iron (Fm-3m, no. 225), (001) surface plane, 18.7 Å slab
functional: PET-MAD-S 1.6 (machine-learned potential)
surface energy: 3.62 J m⁻²
measured: Fe (δ, Im-3m): mean surface energy = 1.91 J/m² (at melting point, in argon, zero creep)

Al3Cu4 (R-3m, no. 166), (11-20) surface plane, 5.4 Å slab
functional: GGA-PBEsol
surface energy: 1.37 J m⁻²

molybdenum mononitride (P63/mmc, no. 194), (10-10) surface plane, 9.9 Å slab
functional: GGA-PBE
surface energy: 1.89 J m⁻²

GaInP2 (Pmn21, no. 31), (100) surface plane, 4.0 Å slab
functional: GGA-PBEsol
surface energy: 0.61 J m⁻²

GeSc2S4 (I-4m2, no. 119), (100) surface plane, 7.8 Å slab
functional: GGA-PBEsol
surface energy: 0.45 J m⁻²

dinickel boride (I4/mcm, no. 140), (100) surface plane, 9.8 Å slab
functional: r²SCAN
surface energy: 2.97 J m⁻²

GaAl2Li3O6 (P31m, no. 157), (10-10) surface plane, 9.3 Å slab
functional: MACE-MPA-0 (machine-learned potential)
surface energy: 0.99 J m⁻²

AlSc2YN4 (R3m, no. 160), (11-20) surface plane, 7.9 Å slab
functional: GGA-PBE
remark: doubtful: it includes the strain energy of another functional's geometry
surface energy: 2.22 J m⁻²

bcc gold, (001) surface plane, 14.9 Å slab
functional: EAM (force field)
surface energy: 0.71 J m⁻²
measured: Au (fcc, Fm-3m): mean surface energy = 1.4 J/m²

orthorhombic NiGe (Pnma), (100) surface, 10.6 Å film
functional: GGA-PBE
remark: doubtful: it includes the strain energy of another functional's geometry
surface energy: 1.68 J m⁻²

SnGeO4 (I41md, no. 109), (110) surface plane, 4.6 Å slab
functional: MACE-MPA-0+D3(BJ) (machine-learned potential)
surface energy: 1.18 J m⁻²

W3SiGe5 (Fmm2, no. 42), (010) surface plane, 14.1 Å slab
functional: MACE-MPA-0 (machine-learned potential)
surface energy: 1.21 J m⁻²

rock-salt hafnium nitride (Fm-3m, no. 225), (110) surface plane, 6.4 Å slab
functional: SevenNet-0 (machine-learned potential)
surface energy: 2.04 J m⁻²

full-Heusler AlRu2Ti, (110) surface plane, 8.5 Å slab
functional: optB88-vdW
remark: doubtful: it includes the strain energy of another functional's geometry
surface energy: 2.50 J m⁻²

SnCs2Br2I4 (I4/mmm, no. 139), (101) surface plane, 20.5 Å slab
functional: vdW-DF2
remark: doubtful: it includes the strain energy of another functional's geometry
surface energy: 0.16 J m⁻²

TiW4 (C2/m), (100) surface, 12.8 Å film
functional: GGA-PBEsol
surface energy: 3.68 J m⁻²

B2 CoAl (Pm-3m), (110) surface, 14.1 Å film
functional: GGA-PBE
surface energy: 2.12 J m⁻²

MnKS2 (C2/c, no. 15), (001) surface plane, 4.9 Å slab
functional: GGA-PBE
surface energy: 0.51 J m⁻²

orthorhombic perovskite calcium ruthenium trioxide, (100) surface plane, 8.3 Å slab
functional: GGA-PBE
remark: doubtful: it includes the strain energy of another functional's geometry
surface energy: 1.26 J m⁻²

AlIn4N5 (C2/m, no. 12), (110) surface plane, 12.1 Å slab
functional: GGA-PBEsol
surface energy: 1.87 J m⁻²

NiFeB2 (P21/m, no. 11), (010) surface plane, 9.0 Å slab
functional: PW91
remark: doubtful: it includes the strain energy of another functional's geometry
surface energy: 2.83 J m⁻²

copper (Fm-3m, no. 225), (110) surface plane, 5.0 Å slab
functional: DFT-LDA
remark: doubtful: it includes the strain energy of another functional's geometry
surface energy: 2.06 J m⁻²
measured: Cu (Fm-3m): mean surface energy = 1.6 J/m² (solid just below melting point, approximate)

Hg2SeTe (R3m, no. 160), (11-20) surface plane, 4.5 Å slab
functional: PET-MAD-S 1.6 (machine-learned potential)
surface energy: 0.15 J m⁻²

MoWTa (Fmm2, no. 42), (010) surface plane, 9.1 Å slab
functional: GGA-PBE
remark: doubtful: it includes the strain energy of another functional's geometry
surface energy: 2.82 J m⁻²

HgCd2SeTe2 (P3m1, no. 156), (11-20) surface plane, 9.0 Å slab
functional: GGA-PBE
remark: doubtful: it includes the strain energy of another functional's geometry
surface energy: 0.15 J m⁻²

orthorhombic PtSi (Pnma), (010) surface, 3.6 Å film
functional: MACE-MPA-0 (machine-learned potential)
surface energy: 1.14 J m⁻²

zinc-blende gallium phosphide (F-43m, no. 216), (110) surface plane, 21.1 Å slab
functional: r²SCAN
remark: doubtful: it includes the strain energy of another functional's geometry
surface energy: 0.91 J m⁻²
measured: surface energy = 0.94 J/m² ((110) face, fracture energy, fracture experiments)

low quartz (silica), (0001) surface plane, 5.5 Å slab
functional: SevenNet-l3i5+D3(BJ) (machine-learned potential)
surface energy: 2.43 J m⁻²
measured: SiO2 (quartz, P3121): mean surface energy = 0.78 J/m² (powder)

lutetium fluoride (P-3m1, no. 164), (10-10) surface plane, 13.4 Å slab
functional: GGA-PBEsol
surface energy: 0.33 J m⁻²

delafossite RhAgO2, (11-20) surface plane, 6.2 Å slab
functional: GGA-PBE
surface energy: 1.18 J m⁻²

LaSbTe (P4/nmm, no. 129), (100) surface plane, 4.4 Å slab
functional: PET-MAD-S 1.6 (machine-learned potential)
surface energy: 0.48 J m⁻²

rhodium germanide (Pnma, no. 62), (100) surface plane, 8.5 Å slab
functional: optB88-vdW
remark: doubtful: it includes the strain energy of another functional's geometry
surface energy: 2.02 J m⁻²